{"formula": "ZrCl4 adsorbate on the (101) surface of α-cristobalite SiO2 bearing 2.4 Me3SiO– and 2.4 OH groups per nm²", "case": "adsorbed as the whole molecule, 0.61 per square nanometre", "xc": "RPA@PBEsol//r2SCAN+rVV10", "remark": "not checked against measurements; distant slab atoms move, so it may depend on the cell's size; one of several forms of this termination", "electronic adsorption energy ΔE_ads, exothermic negative [eV]": -0.68}